DFT results

1. AuAg [R-3m]: DFT (PBEsol) longitudinal speed of sound in a polycrystal 3.552 km/s, transverse speed of sound in a polycrystal 1.461 km/s, elastic Debye temperature 192.3 K
2. ScPt2Ge [Cmcm]: hybrid DFT (HSE06) density of states within about 0.2 eV of the Fermi level 0.198 states/eV per atom
3. Co2Cu5Ni5 [C2/m], +1.5% biaxial strain in the (001) plane: DFT (PBEsol) calculated band gap 0.00 eV
4. Y2SnTe4 [P-1], P-1 configuration: WC (remark: doubtful: it includes the strain energy of another functional's geometry) energy relative to the C2/m order 1.059 meV/atom
5. SrCd2Sn2 [P21/m]: hybrid DFT (HSE06) volume 28.5 Å³ per atom
6. MnPd5Sb [P4/mmm]: DFT (LDA) bulk modulus 180 GPa
7. C4H12Cl2CoN20 [P4nc], at 16 GPa: TASK largest spin moment on one atom 0.917 μB
8. Ir3Ni3Cd2 [Pmmm]: DFT (r2SCAN) net magnetic moment 0.34 μB per atom
9. Sr2ZnAg4Ga3 [P-4m2], using the Sr2MgAg4Ga3 cell parameters: DFT (r2SCAN) calculated band gap 0.00 eV
10. FeAg3 [Pm-3m]: TM (remark: not the ground state) volume 15.9 Å³ per atom
11. CuAgZnBr4 [P1], ordering with P1 symmetry, 50% of pairs unlike: DFT (PBEsol) volume 26.3 Å³ per atom
12. C6N4 [P21/c], at 6 GPa: HSE06+D3 longest distance from N to its first shell of neighbours 1.150 Å, change in volume -24.35 %
13. CdO [Fm-3m], +2% biaxial strain in the (110) plane, other dimensions held: DFT (PBEsol) calculated band gap 0.00 eV [experimental value: unstrained CdO (Fm-3m): optical gap 2.1 eV (mostly optical data, may exceed electronic gap)]
14. CaYSeS [R3m]: MS2 (remark: doubtful: it includes the strain energy of another functional's geometry) formation energy -2.10 eV per atom
15. ordered Rh5Sn0.5Ge2.5 [Pm]: PET-OMAD-S (machine-learned potential) shear modulus (Hill average) 59.67 GPa, Young's modulus (Hill average) 161.7 GPa, Poisson's ratio (Hill average) 0.355, longitudinal speed of sound in a polycrystal 4.889 km/s, transverse speed of sound in a polycrystal 2.317 km/s, elastic Debye temperature 321.2 K
16. Ni2AgIn4 [R-3m]: DFT (PBEsol) (remark: without LO-TO splitting) highest zone-center phonon frequency 195 cm⁻¹